First-principles data

Compound, Space group, Functional, Remark, net spin moment [μB/atom]
La3YSb2, P-4m2, r2SCAN meta-GGA, the magnetic order is undecided, 0.04
NbInS2, P-6m2, r2SCAN meta-GGA, -, 0.00